First-principles data

Crystal & Space group & System & Method & Result \\
\hline
Br1 Cl5 Cs2 Sn1 & #107 & - & r²SCAN & computed direct band gap 2.765 eV \\
Ca3 O1 Si1 & #74 & -4.5% biaxial strain parallel to (010), zero out-of-plane strain & GGA-PBEsol & energy relative to the unstrained structure 48.73 meV per atom; avg. in-plane stress (+ = tension) -9.656 GPa \\
C$_{10}$H$_{10}$I$_2$CdN$_6$O$_2$ & #2 & - & rVV10 & computed electronic band gap 1.61 eV \\
S1 Se1 Zr1 & #186 & - & r²SCAN+rVV10 & volumetric mass density 4.557 g/cm3; average distance from each atom to its closest neighbor 2.608 Å; unit-cell edge length a 3.733 Å; lattice constant c 12.21 Å; average Zr-site bond length (6 nearest neighbors) 2.630 Å \\